non-crystalline SiO2 with 4.1 surface OH groups per square nanometer, reaction [C6H4N3]* + Ru(tmm)(CO)3 → [C6H4N3]Ru(tmm)(CO)2* + CO (Ru(tmm)(CO)3 = tricarbonyl(trimethylenemethane)ruthenium) at a full inhibitor layer of benzotriazole (bound by benzotriazole + OH* → C6H4N3* + H2O; 2.1 per nm²), 1.45 nm² cell, gas at 10 Pa by transition-state theory on ωB97M-V//r2SCAN+rVV10 (remark: not checked against measurements; from a constrained structure, not a true saddle; one patch of a glass that a learned potential made; the slab has a lower form; the true top may be higher; with estimated vibrations) => Arrhenius activation energy for reaction from the adsorbed state (250 °C) 1.05 eV, log10 of the forward rate constant from the adsorbed state (s⁻¹) at 250 °C 1.8, log10 of the reaction probability at 250 °C -8.4
hydrogen-terminated silicon (111) surface (one H per topmost atom) after replacing 0.9 hydrogen atoms per square nanometer with chlorine, recoil ejection of Cl from the surface, kick along the outward normal to the Cl atom, which has 1 Cl-Si bond to the surface and is outermost, 1.15 nm² cell at 0 K by RPBE on r2SCAN geometries (remark: the same calculation in r2SCAN missed its lab check on differences between elements' cohesive energies) => single-point removal energy of neutral Cl with no geometry optimization 3.91 eV
adsorbed CH3O on the (211) surface of rhodium, 1.07 nm² cell by rev-vdW-DF2 (remark: the surface itself rearranges; may be far too high, as forms that rebuild the surface were set aside) => average formation energy ΔE_form per adsorbed species at 14.1 adsorbates/nm², with gaseous CH4, H2O and H2 as references 1.80 eV
CH3C(O)CC(CH3)O* dissociation to CH3C(O)CC(CH2)O* + H* at the (110) surface of molybdenum by harmonic transition-state theory on rev-vdW-DF2 (remark: this method missed its lab check on barriers) => log10 of the forward rate coefficient in s⁻¹ at 200 °C 6.6, log10 of the forward rate coefficient in s⁻¹ at 300 °C 7.6, log10 of the forward rate coefficient in s⁻¹ at 400 °C 8.3, log₁₀(k_−1/s⁻¹), reverse step, per site with θ = 1 for each reacting adsorbate, T = 300 °C 5.5
m-HfO2, interstitial W atom (W_i), charge +3, spin 1/2, about C1 symmetry, nucleus: Hf with 7 O at 2.07 to 2.21 Å, 2.85 Å from the atom with the most spin by r2SCAN on HSE06 geometries (remark: hardly checked against measurements for such a metal; the isotropic part lacks core polarization) => ¹⁷⁷Hf Fermi contact hyperfine interaction -2.97 MHz, dipolar ¹⁷⁷Hf hyperfine coupling constant T (A∥ = a_iso + 2T) 4.19 MHz
h-BN-like AlN with 16.7% Er substitution on the cation sublattice, layers constrained to be planar, stress-free, one quasi-random Al40Er8N48 cell by HSE06 on r2SCAN+rVV10 geometries (remark: this method missed its lab check; 4f levels left out) => theoretical E_gap (counting any defect levels) 3.34 eV
pseudomorphic In0.5Al0.5As on In0.5Ga0.5As(001), mean line of the regular As atoms inside the In0.5Al0.5As in a stack by PBEsol on HSE06 geometries (remark: one small model of the interface; the alloy is an ordered stand-in) => σ of the initial-state As 3d core-level shifts over atoms 0.00 eV
clean (0001) face of Al2O3 in the alpha phase, F atom (bonded to C; F-C 1.38 Å; one of 2 alike) of intact adsorbed hexafluorobutadiene, coverage 0.73 per nm² by r2SCAN on r2SCAN+rVV10 geometries => net Bader charge of the fluorine atom in the ground state -0.67 e, net Bader charge of the core-ionized fluorine atom, core-hole charge included 0.06 e, extra electrons in the adsorbate's Bader volumes with the core hole relative to the ground state (overestimate of charge transfer) 0.16
non-crystalline InGaZnO4 carrying 6.9 OH per nm² of surface, C atom (bonded to 3 H and N; C-N 1.47 Å; one of 5 alike) of intact adsorbed ZrCp(NMe2)3, coverage 0.86 per nm² by r2SCAN ΔSCF on r2SCAN+rVV10 geometries (remark: not checked against measurements; one small patch, and a learned potential made the glass; the surface is metastable, as it has a lower form; at best metastable, as a reacted form is lower) => XPS chemical shift of C 1s relative to carbon bonded to 3 H and N in gaseous cyclopentadienyl tris(dimethylamino)zirconium -0.37 eV, initial-state part of the C 1s shift (relative to C bonded to 3 H and N in gaseous ZrCp(NMe2)3) 0.86 eV, final-state (screening) part of the C 1s shift (relative to C bonded to 3 H and N in gaseous ZrCp(NMe2)3) -1.23 eV
gallium-doped tetragonal Hf0.5Zr0.5O2 (space group P42/nmc) with Ga on 12.5% of its cation sites and compensating vacancies on 3.12% of its O sites, clamped to the polar phase's (001) plane at 0% biaxial strain, in its own lowest orientation, one quasi-random Hf14Zr14Ga4O62 cell by DFT-PBEsol (remark: the same calculation in r2SCAN+rVV10 missed its lab check; the tetragonal cell is distorted, and is tetragonal only on average) => εr^S (static, mean) 27.0, strain-clamped static relative permittivity normal to the film, fourfold axis perpendicular to the film normal 29.5, lowest principal static κ at fixed strain 21.1, second-largest principal static permittivity at constant strain 27.7, largest principal static dielectric constant at fixed strain 32.2
the reaction O2* → 2 O* on Sc/Si-terminated ScSi(010) (axes c < a < b) by harmonic transition-state theory on r2SCAN+rVV10//rev-vdW-DF2 (remark: the same calculation in rev-vdW-DF2 missed its lab check on barriers; the program warned about an electronic state; it probably has a faster way to split) => log10 of the forward rate coefficient in s⁻¹ at 200 °C 9.5, log10 of the forward rate coefficient in s⁻¹ at 300 °C 10.1, log10 of the forward rate coefficient in s⁻¹ at 400 °C 10.5, log₁₀(k_−1/s⁻¹), reverse step, per site with θ = 1 for each reacting adsorbate, T = 300 °C -25.4, log10 of the probability of reaction per surface impingement from the gas at 300 °C 0.0
amorphous In-Ga-Zn-O (In:Ga:Zn = 1:1:2), O atom (neighbours Ga at 1.85 Å (which has 4 O), Zn at 1.96 Å (4 O), Zn at 2.06 Å (4 O), In at 2.27 Å (6 O); 2.86 Å from the defect) at an O vacancy (charge +2; the missing O was bonded to 1 In, 1 Ga and 2 Zn; nearest metals Zn at 2.4 Å, In at 2.4 Å, Zn at 2.6 Å, Ga at 2.8 Å and Ga at 3.6 Å), 1 eV broadening, energy scale calibrated to ZnO's measured peak by LAK with a full core hole on r2SCAN geometries (remark: such values missed their lab check; a learned potential made the glass; includes a lasting rearrangement of the glass) => E_onset (O K-edge, σ = 0.25 Mb) 531.88 eV, centroid energy of the O K-edge absorption spectrum between 528 and 548 eV 538.70 eV, O K-edge NEXAFS peak position (1st of 4) 534.0 eV, O K-edge photoabsorption peak location (no. 2 of 4) 536.2 eV, position of the 3rd of 4 oxygen K-edge X-ray absorption peaks 538.4 eV, 4th peak energy in O K-XANES (of 4 peaks) 543.2 eV
the reaction CH3OH* → CH3* + OH* on Si-terminated IrSi(011) (axes b < a < c) by r2SCAN+rVV10//rev-vdW-DF2 (remark: not checked against measurements) => reaction energy with each species adsorbed separately -1.88 eV
monoclinic (P21/c) Hf0.5Zr0.5O2 with La on 6.25% of the cation sites and compensating vacancies on 1.56% of the O sites, clamped to the polar phase's (001) plane at -1% biaxial strain, in its own lowest orientation, one quasi-random Hf15Zr15La2O63 cell by r2SCAN+rVV10 => mean Born dynamical charge of La 4.33 e, mean Born dynamical charge of Hf 5.17 e, mean Born dynamical charge of Zr 5.23 e, mean Born dynamical charge of O -2.61 e
Ta (Im-3m, cubic), interstitial P atom (P_i) by RPBE (remark: not checked against measurements) => relative formation energy of P (most stable site = 0) 0.50 eV
zinc-blende AlP (F-43m, cubic), C dopant on an Al site (C_Al), charge +1, no free-carrier scattering, 1e20 defects/cm³ by PBEsol (partly with r2SCAN force constants) + T-matrix and Boltzmann transport (remark: the same calculation in r2SCAN missed its lab check on dopants that give free carriers) => phonon thermal conductivity at 300 K with the defect's mass mismatch but unchanged force constants 75.5 W/m·K
the aqueous equilibrium [MoO2(C2H3O2)(OH)(H2O)2] + C2H4O2 ⇌ [MoO2(C2H3O2)(C2H4O2)(OH)(H2O)] + H2O, ligand, in any protonation state: acetate by PBE0-D3(BJ)/SMD//B3LYP-D4 with 12 explicit outer waters (remark: not checked against measurements, and ωB97M-V/SMD's mean absolute error on binding constants is 1.8 log units) => logarithm of the equilibrium constant (log_10 K) at 25 °C -3.8
polar o-ZrO2 co-doped on the cation sublattice with Ga (3.12%) and Ta (3.12%), stress-free, one quasi-random Zr30GaTaO64 cell, uniform polarization reversal with oxygen crossing the cation planes, through Pbcm by DFT-PBEsol (remark: not checked against measurements) => switching barrier Eb 131.9 meV per formula unit, energy of the polarization-reversed state with respect to the starting state, for a fixed dopant arrangement -0.9 meV per formula unit, spontaneous polarization Ps (half the switched charge along c) 69.0 μC/cm²
H3PO4-promoted Si–N hydrolysis of the silicon nitride model cluster Si(NHSiH3)(NH2)2-NH2 in water, 3 further explicit waters, etchant at 1 mol/L, associative path by LC-ωPBE-D3(BJ)/SMD//B3LYP-D4 (remark: this method missed its lab check; in ωB97M-V/SMD it lies below a neighboring minimum, so is no barrier from that side) => ΔG‡ of TS2 (2 H transfers) measured from the separated reactants at 25 °C -32.4 kJ/mol
WCl2 adsorbed on Si-terminated t-WSi2(112) by rev-vdW-DF2 => smallest bond length between W of the adsorbate and Si of the surface 2.48 Å, nearest-neighbour distance from adsorbate W to surface W 3.18 Å, smallest bond length between Cl of the adsorbate and Si of the surface 2.22 Å, length of the longest W-Cl bond within the adsorbed species 2.65 Å
gaseous TaH3, name: tantalum trihydride by ωB97M-V//ωB97X-D3(BJ) (remark: the singlet is spin-contaminated, so the true gap is probably about twice this) => relative electronic energy of the singlet (triplet = 0) 0.21 eV
clean (0001) surface of ruthenium, reaction AlMe3 → AlMe2* + Me* (AlMe3 = trimethylaluminium) at a full inhibitor layer of aniline (bound by aniline → C6H6N* + ½ H2; 1.9 per nm²), less one molecule per cell,, 1.57 nm² cell, gas at 10 Pa by transition-state theory on rev-vdW-DF2//r2SCAN+rVV10 (remark: not checked against measurements; other bonds change too; with estimated vibrations) => log₁₀ of the net reaction rate per surface site (s⁻¹) at 150 °C, side reactions ignored 4.5, log₁₀ of the net reaction rate per surface site (s⁻¹) at 250 °C, side reactions ignored 4.4, log₁₀ of the net reaction rate per surface site (s⁻¹) at 350 °C, side reactions ignored 4.4
two-atom system of uncharged Be and Rb in free space, lowest electronic state found, relative to the separate atoms by scalar-relativistic LDA (remark: not checked against measurements) => interaction energy ΔE_int at 0.8 Å 92.56 eV, interaction energy ΔE_int at 0.9 Å 62.55 eV, interaction energy ΔE_int at 1 Å 42.37 eV, interaction energy ΔE_int at 1.1 Å 28.82 eV, interaction energy ΔE_int at 1.2 Å 19.82 eV, interaction energy ΔE_int at 1.3 Å 13.90 eV
one additional O atom incorporated in an amorphous Ta4N matrix, mean over cells, without zero-point energy by RPBE on rescaled r2SCAN geometries (remark: not checked against measurements; for H in metallic glasses such barriers are mostly above the measured ones; a learned potential made the glass) => activation energy of permeability (per atom, from triplet-state O2 gas) -1.74 eV